Computed values

zinc-blende GaAs, gallium vacancy next to nitrogen on the arsenic site (VGa–NAs), charge -2, spin 1/2, about C1 symmetry, nucleus: As with 3 Ga at 2.44 to 2.47 Å, with the most spin
functional: r2SCAN on HSE06 geometries
remark: the isotropic part lacks core polarization; in a test radical the isotropic part was over 25% off the all-electron value
isotropic part of the ⁷⁵As hyperfine interaction: 387 MHz
b(⁷⁵As) (anisotropic hf term, A∥ = a + 2b): 94.8 MHz